Compound; Symmetry; Theory; Result
Ti3VSe3Te5; #156; rev-vdW-DF2; atomic volume 25 Å3/atom
Ni8PdAu3; #187; optPBE-vdW; "D(E) averaged from about 0.4 eV below to about 0.4 eV above E_F 1.809 states/eV per atom; electron spin polarization in an energy window around E_F -50.95 %; max. atomic spin moment m_s 0.684 Bohr magnetons"
Ag5Au2; #12; r2SCAN; D(E) averaged from about 0.2 eV below to about 0.2 eV above E_F 0.261 states/eV per atom
TiMnCoGa; #216; PBEsol; compression modulus 202 GPa